compound, symmetry, system, theory, remark, result
"SiO₂(101) (α-cristobalite, 4.9 single silanols/nm²)", -, "band of the O-H stretch of OH bonded to Si and Zr (one mode per cell) at the reacting site before the step Zr-O-H* + Hf(NMe2)4 → Zr-O-Hf(NMe2)3* + HNMe2 (earlier: ZrCl4 binds at O-H and loses Cl as HCl, then H2O replaces the grafted group's Cl with OH, releasing HCl (three times)), supercell cross-section 1.6 nm²", GGA-PBEsol, -, mean length of the stretching bonds 0.982 Å
vacant Ga site near the interface of pseudomorphic Al₀.₅Ga₀.₅N on GaN(0001), -, "in Al₀.₅Ga₀.₅N, 1.0 Å from interface 2 (GaN (0001̄), N face, against Al₀.₅Ga₀.₅N), 4 N neighbours", HSE, one site in one model, "net spin moment (charge state 0) 3 μB; shortest distance across the vacancy, N-N (charge state 0) 3.46 Å; largest Hirshfeld spin of one atom, on N (charge state 0) 0.62 μB"
a-InGaZnO (In:Ga:Zn = 1:1:2), -, "O atom (bonded to 1 Ga and 2 Zn; 3.73 Å from the defect) at interstitial H (charge +1; as a hydroxyl; nearest metals Ga at 2.4 Å, Zn at 2.5 Å, Ga at 2.7 Å, Zn at 2.8 Å and In at 2.9 Å)", r²SCAN, such values missed their lab check; a learned potential made the glass, quadrupole coupling C_Q of ¹⁷O 4.70 MHz; field-gradient asymmetry η 0.44
a-InGaZnO (In:Ga:Zn = 2:1:2), -, "O atom (bonded to 1 In, 1 Ga and 2 Zn; 3.11 Å from the defect) at two interstitial H from a split H2 (charge 0; as one H on metal and a hydroxyl; the metals nearest to either H are In at 1.9 Å, Zn at 2.4 Å, Zn at 2.4 Å, Zn at 2.5 Å and Zn at 2.5 Å)", r²SCAN, such values missed their lab check; a learned potential made the glass, quadrupole coupling C_Q of ¹⁷O 1.37 MHz; field-gradient asymmetry η 0.75
indium phosphide, -, "O_P, charge +1, Td symmetry, local vibrational mode: the only one, 3-fold degenerate, in a phonon gap", HSE06 at r2SCAN's lattice, "its lab check passed, but had no case like this", "harmonic wavenumber (64-site cell, one k-point) 260 cm-1"
S on Si's site near the interface of pseudomorphic Si0.75Ge0.25 on Si(001), -, "2.1 Å into the Si0.75Ge0.25 from interface 1, at a site bonded to 4 Si", r²SCAN, one site in one model; the same calculation in HSE06 missed its lab check, effective correlation energy U (charge +1) 0.37 eV
ordered Hf₀.₅Zr₀.₅O₂, No. 7, "C_O–F_O, polar orthorhombic phase, Hf and Zr in alternate (001) planes, charge -2, spin 1/2, on the O site with 1 Hf and 2 Zr at a mean 2.11 Å and the O site with 2 Hf and 2 Zr at a mean 2.19 Å, about C1 symmetry, nucleus: Zr with 6 O at 2.11 to 2.43 Å and 1 F at 2.14 Å, with the most spin", PBEsol on HSE06 geometries, "hardly checked against measurements for such a metal; the orbital term is left out, and may be large; the isotropic part lacks core polarization", axial ⁹¹Zr hyperfine coupling b (A∥ = a + 2b) -10.6 MHz
in-plane Cl_S–Cl_S neighbour pair in unsupported monolayer 2H-MoS₂, -, -, rev-vdW-DF2, -, most stable charge with Fermi level in mid gap 1 e
Co atom added to borophosphosilicate glass (3 B : 2 P : 14 Si), -, "total cell charge +2, mean over cells of the lowest-energy site", r²SCAN, this method missed its lab check; the glass is a bond-switching model, distance from Co to its nearest atom 1.89 Å
interstitial O near the a-HfO₂/a-InGa₃Zn₂O₈ interface, -, "d = 0.1 Å into a-HfO₂ (interface 2), coordination 1 In + 2 O for charge +2 and 2 Ga + 1 In + 1 Zn for charge -2", HSE, one site in one model; the defect moves or rebonds away from this site, "net spin moment (charge state 0) 0.00 μB; length of the O atom's shortest bond, to Ga (charge state 0) 1.880 Å; intrinsic atomic orbital (IAO) charge of the O atom (charge state 0) -0.85 e"
OsAl, No. 221, "free-standing (111) nanofilm (thickness 0.43 nm), 5-layer slab, Al-terminated on both sides", r²SCAN, "this method missed its lab check on elements' work functions; magnetic here, unlike the bulk, perhaps spuriously", work function 4.71 eV
"breaking of the Si-O bond in a cluster model of SiO₂, Si(OH)₂F-OSiH₃, on reaction with HF in the aqueous phase", -, "+1 explicit H₂O, etchant 1 mol/L, alternative associative pathway (not the lowest-barrier one found)", DLPNO-CCSD(T)/CBS//B3LYP-D4 plus ωB97M-V/SMD solvation, this method missed its lab check; a structure keeps a stray imaginary mode, Gibbs energy barrier at 25 °C (largest rise from the reactants or any minimum reached first) 67.3 kJ/mol
CH₃CH₂CH₂N(CH₃)CH₃ on Al/Cu-terminated θ-CuAl₂(101), -, -, detailed balance with unit sticking on r2SCAN+rVV10//rev-vdW-DF2, the same calculation in rev-vdW-DF2 missed its lab check on binding energies, log10 of the desorption rate constant in s⁻¹ (200 °C) 3.9; log10 of the desorption rate constant in s⁻¹ (300 °C) 6.2; log10 of the desorption rate constant in s⁻¹ (400 °C) 7.9
zinc-blende ZnS, F-43m, "Ag on Zn's site, net spin 1 μB at charge 0 and 0 μB at charge -1", HISS + one-dimensional multiphonon theory with HSE06 coupling, "from an extrapolated curve; other routes probably dominate; such values missed their lab check badly, and real capture can be far faster", direct multiphonon capture cross-section at 300 K (hole capture at charge -1) 1.6e-15 cm²
surface reaction SiCl₂I_ads → SiClI_ads + Cl_ads on NiSi(010) terminated by both Ni and Si atoms (axis convention b < a < c), -, -, rev-vdW-DF2, -, Si-Cl distance in the transition state (breaking bond) 2.67 Å; magnitude of the transition state's imaginary frequency (rigid slab) 27 cm-1; net Bader charge on the adsorbate in the transition state -0.46 e; zero-point correction to the forward barrier -0.03 eV
amorphous HfO2 between TiN(001) electrodes, -, N atom (bonded to 6 Ti at 2.08 to 2.11 Å; 3.0 Å from the defect's centre; 2.1 Å into the electrode from the electrode's other outer plane) at O on N's site (4.2 Å into the electrode from the electrode's outer plane) in a stack, PBEsol ΔSCF on r2SCAN geometries, "atoms' shifts narrowly missed their lab check; one small model of the interface; the stack has a lower, rebuilt form", core-level N 1s binding-energy shift (relative to the same atom without the defect) 0.07 eV; initial-state part of the N 1s shift (relative to the same atom without the defect) 0.06 eV; final-state (screening) part of the N 1s shift (relative to the same atom without the defect) 0.01 eV
the gas-phase protolysis W(OH)3Br2 + H2O → W(OH)4Br + HBr, -, -, ωB97X-D3(BJ), -, W-O distance (new bond in the first product) 1.89 Å; W-O Mayer bond order (new bond in the first product) 1.15; Hirshfeld charge on the W in the first product 0.76 e; H-Br distance (new bond in the second product) 1.42 Å; H-Br Mayer bond order (new bond in the second product) 0.99
platinum dialuminide, No. 225, "vacancy-mediated migration of cadmium, substituting for Al, as a complex with a vacant Al site", optB86b-vdW on r2SCAN geometries, the same calculation in r2SCAN missed its lab check, activation energy of diffusion at a fixed vacancy concentration 0.76 eV
Si at the coincidence interface of Mo(110) with two sheets of graphene, -, "1 solute atom/1.12 nm², supercell matching 16:22 surface cells, rotation θ = 6.2°, ε(graphene) = -0.1%, -2.6%", r2SCAN+rVV10, "the same calculation in r2SCAN missed its lab check; an idealized interface, with no sites tried inside the graphene", Rice-Wang change in the work of separation per solute atom (negative if embrittling) (solute on the graphene fracture surface) 5.75 eV; change in the work of separation per area (solute on the graphene fracture surface) 0.82 J/m²
β-gallium(III) oxide, No. 12, "Zn_Ga–Va_O, charge +1, on the O site with 3 Ga at 1.84 to 1.94 Å and the Ga site with 4 O at 1.84 to 1.87 Å, atom: Ga with 5 O at 1.89 to 2.02 Å, 2.2 Å from the defect", PBEsol ΔSCF on r2SCAN geometries, "such values missed their lab check, which had only other elements", core-level Ga 2p binding-energy shift (relative to the same site in the perfect crystal) 0.88 eV; core-level Ga 2p binding-energy shift (relative to the mean over Ga's sites in the perfect crystal) 0.81 eV
perovskite-phase CaTiO₃ with 1 indium and 1 niobium co-substituted for titanium in every 8 formula units, -, "most stable configuration found, fully relaxed, P1 symmetry, pseudocubic a ≤ b ≤ c", DFT-LDA, not checked against measurements, lattice constant a 3.794 Å; lattice constant b 3.812 Å; lattice constant c 3.817 Å; volume per formula unit 55.19 Å³; mean bond angle at the anions that join octahedra 150.6 degrees; largest deviation of a cell angle from 90° 1.6 degrees
amorphous In-Zn mixed oxide with a molar In-to-Zn ratio of 5:1, -, "O atom (bonded to 3 In; 3.98 Å from the defect) at interstitial H (charge -1; as a hydroxyl; nearest metals Zn at 2.5 Å, In at 2.6 Å, In at 2.6 Å, In at 2.7 Å and In at 3.1 Å)", r²SCAN, "such values missed their lab check; a learned potential made the glass; it may ionize in a larger cell; metals trap two of the electrons, and in HSE06 such forms are almost never as stable as charge +1; includes a lasting rearrangement of the glass", quadrupole coupling C_Q of ¹⁷O 5.26 MHz; field-gradient asymmetry η 0.34
"dangling bond on a Ge atom back-bonded to two Ge and one Si, near the interface between SiO₂ and unstrained Si₀.₂₅Ge₀.₇₅(001)", -, "0.5 Å into the Si0.25Ge0.75 from interface 2, total charge 0, reaction: Ge• + HF → Ge-F + H", r2SCAN+rVV10, one path at one site in one model; not checked against measurements, reaction energy (final less initial state) 1.42 eV
"antipolar orthorhombic (Pbca) ZrO₂ doped with 6.25 cat.% Er, charge-compensated by oxygen vacancies on 1.56% of the O sites", -, "epitaxially strained to the (111) plane of the polar phase at +2% biaxial strain, in its own lowest-energy orientation, single Zr₃₀Er₂O₆₃ SQS", r2SCAN+rVV10, -, volume per cation site 34.79 Å³; mean in-plane stress (positive if tensile) 7.0 GPa